First-principles data

## ScInRb2F6 in Fm-3m, no. 225
DFT (PBEsol) results
hole mass (harmonic mean over directions): 1.093 m_e